Calculated properties

## near-interface oxygen vacancy in a-Al2O3/a-InGaZn4O7, 1.9 Å into the a-Al2O3 from interface 1
TASK results
remark: one site in one model; one charge is only metastable; a lower structure may be missing; the same calculation in HSE06 missed its lab check
Fermi level above the amorphous InGaZn4O7 VBM at which charge states +2 and 0 have equal formation energy: 3.38 eV

## C at the Σ9 (221)[1-10] symmetric tilt grain boundary in fcc Cu, interstitial, 2.61 solute atoms per nm²
r²SCAN + Landauer transport results
remark: this method missed its lab check on pure metals' clean boundaries
ΔRA relative to the clean boundary: 0.158 fΩ m²
AR: 0.407 fΩ m²
average reflection probability R: 31.7 %
Landauer conductance per unit cross-sectional area: 0.7789 ×10¹⁵ S/m²

## Al8Mo3 in C2/m, angle between the a and c axes of 101°
RPBE results
remark: not checked against measurements
unbound Schottky defect formation energy per f.u.: 20.07 eV
antisite defect pair formation energy in the dilute limit, without binding energy: 3.46 eV
E_FP(Al) for a non-interacting vacancy and interstitial: 5.56 eV
E_FP(Mo) for a non-interacting vacancy and interstitial: 6.82 eV

## [Ru(SO4)(H2O)5]+ in water, octahedral, doublet, ligand bound by 1 sulfuryl O; ligand, in any protonation state: sulfate
ωB97M-V/SMD//B3LYP-D4 with 12 explicit outer waters results
remark: a structure keeps a stray imaginary mode
net IAO charge on the outer-sphere waters: 0.59 e

## a-In-Ga-O (cation ratio In:Ga = 3:1), O atom (bonded to 3 In; 3.29 Å from the defect) at an O vacancy (charge 0; the missing O was bonded to 3 In and 1 Ga; nearest metals Ga at 1.6 Å, In at 1.9 Å, In at 2.4 Å, In at 2.5 Å and In at 3.7 Å)
HSE06 on r²SCAN geometries results
remark: such values missed their lab check; a learned potential made the glass
nuclear quadrupole coupling constant C_Q of ¹⁷O: 2.87 MHz

## neutral Si–Ge bond hydrolysis in Si(OH)3–GeH3 (SiGe cluster model) in water, +3 explicit H2O, pure H2O, associative
r²SCAN-D4/SMD//B3LYP-D4 results
remark: this method missed its lab check
Gibbs free energy of association of the separated reactants into the reactant complex at 25 °C: 12.1 kJ/mol
Gibbs free energy at 25 °C of adduct intermediate Int1 referenced to the infinitely separated reactants: 53.1 kJ/mol
ΔG‡ of the second TS (Si–Ge scission with H transfer, 25 °C) measured from the separated reactants: 69.3 kJ/mol
Gibbs free energy change at 25 °C from the separated reactants to the second intermediate, with the bond broken and a new group bonded to the central atom: 40.9 kJ/mol
free energy of the product complex with respect to the isolated reactants at 25 °C: -81.6 kJ/mol

## polar orthorhombic HfO2 (space group 29) with a cation-site Ti fraction of 12.5%, Hf28Ti4O64 SQS (one configuration), (001) film, in-plane strain +2% biaxial, single domain, long axis labelled 1, polarization axis labelled 3 with its sense taken from the fluorite parent
r²SCAN+rVV10 results
remark: not checked against measurements
elastic tensor component C44: 84 GPa
elastic tensor component C55: 42 GPa
elastic tensor component C66: 99 GPa

## a free-standing (011) film of 8 cation layers cut from polar orthorhombic (Pca21) HfO2, polar axis c, with 1 NH3 taken up on each face per 37 Å² cell
r²SCAN+rVV10 results
remark: not checked against measurements; it may have no barrier to the lower form; only metastable
layer-resolved ECoN, cation layer 1 from the positive (P+) polar surface: 5.8
layer-resolved ECoN, cation layer 2 from the positive (P+) polar surface: 6.9
layer-resolved ECoN, cation layer 3 from the positive (P+) polar surface: 6.4
layer-resolved ECoN, cation layer 4 from the positive (P+) polar surface: 6.5
layer-resolved ECoN, cation layer 5 from the positive (P+) polar surface: 6.4
layer-resolved ECoN, cation layer 6 from the positive (P+) polar surface: 6.6

## amorphous MoO3 surface bearing 4.1 OH groups per square nanometer, a model of the native oxide on Mo metal, ethanol adsorbed, surface cell area 1.46 nm²
r²SCAN+rVV10 results
remark: not checked against measurements; one patch of a glass that a learned potential made
E_ads of the molecule (negative = bound): -1.16 eV

## Si(OH)2F–OSi(OH)3 + H3O⁺(aq) (Si–O acid hydrolysis, SiO2 cluster model), 3 added explicit waters, c(etchant) = 1 mol/L, along the associative path
PBE0-D3(BJ)/SMD//B3LYP-D4 results
remark: this method missed its lab check; the change with temperature is unreliable; probably too high, as the hydronium must stay beside the bond
per-bond log10 TST rate (rate in s⁻¹) for 1 M etchant at T = 80 °C: -0.3
per-bond log10 TST rate (rate in s⁻¹) for 1 M etchant at T = 160 °C: -0.1

## the aqueous cleavage of the Ge-N bond of Ge(OH)3-NHGe(OH)3 (a cluster model of the oxidised surface of a nitride of Ge) by acid hydrolysis with H3O⁺, 3 further explicit waters, etchant at 1 mol/L, associative path
r²SCAN-D4/SMD//B3LYP-D4 results
remark: this method missed its lab check
Gibbs free energy of association of the separated reactants into the reactant complex at 25 °C: 8.0 kJ/mol
ΔG_TS1 relative to the sum of the isolated reactants (Ge–O bond making, T = 25 °C): 20.7 kJ/mol
free energy of the adduct intermediate relative to the isolated reactants at 25 °C: 2.0 kJ/mol
ΔG‡ of the second TS (Ge–N scission with H transfer, 25 °C) measured from the separated reactants: 27.3 kJ/mol
free energy of the product complex with respect to the isolated reactants at 25 °C: -30.2 kJ/mol

## gas-phase dissociative electron attachment e⁻ + n-C5H12 → CH3CH2CH2CH2CH2 + H⁻, parent molecule: pentane
ωB97M-V//ωB97X-D3(BJ) results
remark: not checked against measurements
thermochemical threshold at 0 K: 3.53 eV